Simulation summary

We ran r²SCAN on LaAgN (space group P4/nmm) and found that its theoretical density is 7.737 g/cm³, its average nearest-neighbor distance is 2.418 Å, its cell length a is 3.664 Å, its c is 8.340 Å and its mean distance between the Ag site and its first-shell neighbors is 2.428 Å.

When Heusler ScCo$_{2}$Sn (-1.5% (001) biaxial strain) is calculated with r²SCAN, the theoretical density is 8.066 g/cm³, the average nearest-neighbor distance is 2.661 Å, the min. Sc–1NN distance is 2.661 Å, the maximum distance from Sc to its first-shell neighbors is 2.661 Å and the (001) out-of-plane strain is 1.302 %.